DFT results

HSE06 at r2SCAN's lattice gives the C–Li complex ($\mathrm{C_{Si}}$–$\mathrm{Li_{i}}$) in alpha-quartz silica (#154) (charge 0, C1 symmetry, local vibrational mode: the highest of 3, mainly a stretch of O-C) (remark: its lab check passed, but had no case like this) a harmonic frequency ω of 1382 cm-1.

rev-vdW-DF2 predicts that the band of the Ge-Cl stretch of Cl bonded to Ge (one mode per cell) at the reacting site before the step Cl* + H* → HCl(g) (at neighbouring atoms of two dimers in one row (Ge-Cl and Ge-H)) on otherwise unpassivated Si(001)-2×1 surface (slab model with a cell area of 2.4 nm²) has a harmonic frequency ω of 350 cm-1.